Simulation summary

r2SCAN+rVV10 run on bare β-Si3N4(0001), Si atom (in H6NSi3; bonded to 2 H and N, and to N of the surface; Si-N 1.72 Å, Si-surface N 1.69 Å) of reacted trisilylamine (split into H6NSi3 (on N and Si) and 3 × H (on Si)), coverage 0.67 per nm² (remark: the surface is metastable, as it has a lower form; other products may be lower) finished: smallest bond length d(Si–H) = 1.47 Å, longest Si–H bond length = 1.66 Å, z coordinate relative to the highest non-hydrogen atom of the slab without adsorbate = 1.2 Å